Simulation summary

1. OH-terminated amorphous SiO$_{2}$ (4.1 OH nm⁻²), band of the twist of CH2 bonded to two C (mixed with the C-C stretch of CH2 bonded to C and N; rock of CH2 bonded to C and N; the lower in wavenumber of 2 such; one mode per cell) at the reacting site after the step O-H* + SiMe3(NC4H8) → O-SiMe2(NC4H8)* + CH4, 1.5 nm² supercell: rev-vdW-DF2 (remark: not checked against measurements; one small patch, and a learned potential made the glass; the product may have lower forms) surface-normal component of the infrared intensity per cell 1.1 km/mol